First-principles data

monoclinic NaBr2(ClO2) in C2, No. 5 was studied in HSE06, on the structure from r2SCAN, where its electronic permittivity in HSE06 equals 2.97.

tetragonal LuBeF5 in P4/n, No. 85 was studied in HSE06, on the structure from r2SCAN, where its electronic permittivity in HSE06 equals 1.98.

Within HSE06, on the structure from r2SCAN, monoclinic LaPO4 in P2_1/c, No. 14 is found to have an electronic permittivity in HSE06 of 3.18.

monoclinic LaBeO(BO3) in P2_1/c, No. 14 was studied in HSE06, on the structure from r2SCAN, where its electronic permittivity in HSE06 equals 3.00.